Crystal, System, Method, Remark, Result
In-Zn-O in the amorphous phase (In:Zn at. ratio 2:1), "Zn atom (with a share of the trapped electrons; neighbours O at 1.90, 1.94 and 2.19 Å; nearest metal In at 2.72 Å; 1.76 Å from the defect) at an O vacancy with one H 3.8 Å away (charge -1; as H on metal; the missing O was bonded to 3 In and 1 Zn; the metals nearest to the vacant site are Zn at 1.8 Å, In at 1.8 Å, In at 2.2 Å, Zn at 2.9 Å and In at 3.2 Å)", LAK on r2SCAN geometries, "such values missed their lab check; a learned potential made the glass; it may ionize in a larger cell; metals trap two of the electrons, and in HSE06 such forms are almost never as stable as charge +1", quadrupole coupling C_Q of ⁶⁷Zn 27.2 MHz; field-gradient asymmetry η 0.57
amorphous indium gallium zinc oxide with an atomic ratio of In:Ga:Zn = 5:1:3, "Zn atom (bonded to 5 O at 1.99 to 2.20 Å), defect-free, quenched sample 5", DFT-r2SCAN, "such values missed their lab check; a learned potential made the glass; the sign means little, as η is near 1", quadrupole coupling C_Q of ⁶⁷Zn -17.5 MHz; field-gradient asymmetry η 0.97
In-Zn-O in the amorphous phase (In:Zn at. ratio 1:5), "Zn atom (bonded to 5 O; 3.74 Å from the defect) at interstitial H (charge -1; as H on metal; nearest metals Zn at 1.7 Å, In at 1.9 Å, Zn at 2.7 Å, Zn at 2.8 Å and Zn at 3.0 Å)", HSE06 on r2SCAN geometries, "such values missed their lab check; a learned potential made the glass; usually not the lowest form at this charge; includes a lasting rearrangement of the glass; the sign means little, as η is near 1", quadrupole coupling C_Q of ⁶⁷Zn -11.5 MHz
amorphous indium gallium zinc oxide with an atomic ratio of In:Ga:Zn = 1:3:2, "Zn atom (bonded to 4 O; 2.67 Å from the defect) at interstitial H (charge -1; as H on metal; nearest metals Zn at 1.6 Å, Ga at 1.9 Å, Ga at 2.7 Å, Zn at 2.7 Å and Zn at 3.6 Å)", LAK on r2SCAN geometries, "such values missed their lab check; a learned potential made the glass; usually not the lowest form at this charge; the sign means little, as η is near 1", quadrupole coupling C_Q of ⁶⁷Zn -17.8 MHz
Ga-Zn-O in the amorphous phase (Ga:Zn at. ratio 1:2), "Zn atom (bonded to 4 O at 1.91 to 2.03 Å), defect-free, quenched sample 4", HSE06 on r2SCAN geometries, such values missed their lab check; a learned potential made the glass, quadrupole coupling C_Q of ⁶⁷Zn -22.4 MHz
amorphous InGaZnO4 of low density (5.24 g/cm³), "Zn atom (bonded to 5 O; to 4 O without the defect; 3.13 Å from the defect) at an O vacancy (charge 0; the missing O was bonded to 2 Ga and 1 Zn; nearest metals Ga at 1.3 Å, Ga at 1.5 Å, Zn at 3.1 Å, Ga at 3.9 Å and In at 3.9 Å)", HSE06 on r2SCAN geometries, such values missed their lab check; a learned potential made the glass, quadrupole coupling C_Q of ⁶⁷Zn -26.1 MHz
amorphous In-Ga-Zn oxide (In:Ga:Zn = 5:1:6), "Zn atom (bonded to 3 O; 2.55 Å from the defect) at interstitial H (charge -1; as a hydroxyl; nearest metals Zn at 2.5 Å, Zn at 2.6 Å, Ga at 2.6 Å, Zn at 2.7 Å and Zn at 3.0 Å)", LAK on r2SCAN geometries, "such values missed their lab check; a learned potential made the glass; it may ionize in a larger cell; metals trap two of the electrons, and in HSE06 such forms are almost never as stable as charge +1; includes a lasting rearrangement of the glass", quadrupole coupling C_Q of ⁶⁷Zn -13.5 MHz
amorphous indium gallium zinc oxide with an atomic ratio of In:Ga:Zn = 2:1:2, "Zn atom (bonded to 4 O; 3.29 Å from the defect) at an O vacancy holding one H (charge +1; as H on metal; the missing O was bonded to 2 Ga and 1 Zn; nearest metals Ga at 1.7 Å, Zn at 2.1 Å, Ga at 2.8 Å, Zn at 2.9 Å and In at 3.4 Å)", DFT-r2SCAN, such values missed their lab check; a learned potential made the glass; includes a lasting rearrangement of the glass, quadrupole coupling C_Q of ⁶⁷Zn 27.9 MHz; field-gradient asymmetry η 0.77
amorphous indium gallium zinc oxide with an atomic ratio of In:Ga:Zn = 1:1:2, "Zn atom (bonded to 4 O at 1.90 to 2.07 Å), defect-free, quenched sample 8", HSE06 on r2SCAN geometries, such values missed their lab check; a learned potential made the glass, quadrupole coupling C_Q of ⁶⁷Zn 23.8 MHz
amorphous In-Zn oxide (In:Zn = 1:3), "Zn atom (bonded to 4 O; 3.48 Å from the defect) at an O vacancy (charge +2; the missing O was bonded to 1 In and 3 Zn; nearest metals Zn at 2.1 Å, Zn at 2.1 Å, In at 2.5 Å, Zn at 2.8 Å and In at 3.3 Å)", HSE06 on r2SCAN geometries, "such values missed their lab check; a learned potential made the glass; the sign means little, as η is near 1", quadrupole coupling C_Q of ⁶⁷Zn -17.4 MHz
amorphous indium gallium zinc oxide with an atomic ratio of In:Ga:Zn = 1:3:6, "Zn atom (bonded to 4 O; to 5 O without the defect; 2.41 Å from the defect) at an O vacancy (charge +2; the missing O was bonded to 1 Ga and 2 Zn; nearest metals Zn at 2.3 Å, Zn at 2.4 Å, Ga at 2.5 Å, Zn at 2.9 Å and Ga at 3.0 Å)", LAK on r2SCAN geometries, such values missed their lab check; a learned potential made the glass, quadrupole coupling C_Q of ⁶⁷Zn 35.1 MHz
Ga-Zn-O in the amorphous phase (Ga:Zn at. ratio 1:5), "Zn atom (bonded to 4 O; 3.03 Å from the defect) at interstitial H (charge -1; as H on metal; nearest metals Zn at 1.7 Å, Ga at 1.8 Å, Zn at 2.2 Å, Zn at 3.0 Å and Zn at 3.1 Å)", HSE06 on r2SCAN geometries, such values missed their lab check; a learned potential made the glass; usually not the lowest form at this charge, quadrupole coupling C_Q of ⁶⁷Zn 14.6 MHz
In-Zn-O in the amorphous phase (In:Zn at. ratio 5:1), "Zn atom (neighbours O at 1.96, 2.05, 2.12 and 2.30 Å; H at 1.74 Å; nearest metal Zn at 2.82 Å; 1.74 Å from the defect) at an O vacancy holding one H (charge +1; as H on metal; the missing O was bonded to 2 In and 1 Zn; nearest metals Zn at 1.9 Å, In at 2.2 Å, In at 2.5 Å, Zn at 3.2 Å and In at 3.2 Å)", LAK on r2SCAN geometries, such values missed their lab check; a learned potential made the glass, quadrupole coupling C_Q of ⁶⁷Zn -12.8 MHz; field-gradient asymmetry η 0.54
In-Zn-O in the amorphous phase (In:Zn at. ratio 1:2), "Zn atom (with a share of the trapped electrons; neighbours O at 1.97, 2.01 and 2.43 Å; nearest metal Zn at 2.43 Å; 1.48 Å from the defect) at an O vacancy (charge 0; the missing O was bonded to 1 In and 3 Zn; nearest metals Zn at 1.5 Å, Zn at 1.7 Å, Zn at 1.8 Å, In at 2.8 Å and In at 2.9 Å)", DFT-r2SCAN, such values missed their lab check; a learned potential made the glass, quadrupole coupling C_Q of ⁶⁷Zn 30.7 MHz; field-gradient asymmetry η 0.68
Ga-Zn-O in the amorphous phase (Ga:Zn at. ratio 2:1), "Zn atom (bonded to 4 O and 1 H; to 5 O without the defect; 1.78 Å from the defect) at an O vacancy holding two H (charge +2; as one H on metal and a hydroxyl; the missing O was bonded to 2 Ga and 2 Zn; nearest metals Ga at 1.7 Å, Ga at 2.3 Å, Zn at 2.4 Å, Zn at 2.5 Å and Ga at 3.5 Å)", DFT-r2SCAN, such values missed their lab check; a learned potential made the glass, quadrupole coupling C_Q of ⁶⁷Zn 11.9 MHz; field-gradient asymmetry η 0.56
amorphous indium gallium zinc oxide with an atomic ratio of In:Ga:Zn = 1:2:1, "Zn atom (bonded to 4 O at 1.89 to 2.11 Å), defect-free, quenched sample 7", HSE06 on r2SCAN geometries, "such values missed their lab check; a learned potential made the glass; the sign means little, as η is near 1", quadrupole coupling C_Q of ⁶⁷Zn 24.2 MHz
amorphous In-Ga-Zn oxide (In:Ga:Zn = 1:4:1), "Zn atom (bonded to 4 O; 3.83 Å from the defect) at an O vacancy (charge 0; the missing O was bonded to 3 Ga and 1 Zn; nearest metals Ga at 1.4 Å, Ga at 1.8 Å, Ga at 2.4 Å, Zn at 2.5 Å and Ga at 3.7 Å)", HSE06 on r2SCAN geometries, such values missed their lab check; a learned potential made the glass, quadrupole coupling C_Q of ⁶⁷Zn -30.8 MHz
amorphous indium gallium zinc oxide with an atomic ratio of In:Ga:Zn = 2:1:3, "Zn atom (bonded to 4 O at 1.92 to 2.02 Å), defect-free, quenched sample 3", HSE06 on r2SCAN geometries, such values missed their lab check; a learned potential made the glass, quadrupole coupling C_Q of ⁶⁷Zn 17.9 MHz
In-Zn-O in the amorphous phase (In:Zn at. ratio 1:1), "Zn atom (with a share of the trapped electrons; neighbours O at 1.93, 2.03 and 2.15 Å; nearest metal In at 2.60 Å; 1.76 Å from the defect) at an O vacancy (charge 0; the missing O was bonded to 1 In and 2 Zn; nearest metals In at 1.2 Å, Zn at 1.8 Å, Zn at 1.8 Å, In at 3.4 Å and Zn at 3.5 Å)", LAK on r2SCAN geometries, such values missed their lab check; a learned potential made the glass, quadrupole coupling C_Q of ⁶⁷Zn -21.1 MHz; field-gradient asymmetry η 0.80
amorphous In-Ga-Zn oxide (In:Ga:Zn = 1:1:4), "Zn atom (bonded to 4 O; 3.49 Å from the defect) at an O vacancy holding one H (charge +1; as H on metal; the missing O was bonded to 2 Ga and 2 Zn; nearest metals Ga at 1.8 Å, Ga at 1.9 Å, Zn at 2.5 Å, Zn at 2.7 Å and Zn at 3.3 Å)", DFT-r2SCAN, such values missed their lab check; a learned potential made the glass; includes a lasting rearrangement of the glass, quadrupole coupling C_Q of ⁶⁷Zn 14.0 MHz; field-gradient asymmetry η 0.30
amorphous indium gallium zinc oxide with an atomic ratio of In:Ga:Zn = 2:3:1, "Zn atom (bonded to 5 O at 1.95 to 2.42 Å), defect-free, quenched sample 7", DFT-r2SCAN, such values missed their lab check; a learned potential made the glass, quadrupole coupling C_Q of ⁶⁷Zn -20.7 MHz; field-gradient asymmetry η 0.32
amorphous indium gallium zinc oxide with an atomic ratio of In:Ga:Zn = 3:1:2, "Zn atom (bonded to 4 O; 3.00 Å from the defect) at an O vacancy with one H 4.0 Å away (charge -1; as H on metal; the missing O was bonded to 2 In and 2 Zn; the metals nearest to the vacant site are In at 1.3 Å, In at 1.7 Å, In at 2.8 Å, Zn at 3.8 Å and Ga at 3.8 Å)", HSE06 on r2SCAN geometries, "such values missed their lab check; a learned potential made the glass; metals trap two of the electrons, and in HSE06 such forms are almost never as stable as charge +1", quadrupole coupling C_Q of ⁶⁷Zn -10.7 MHz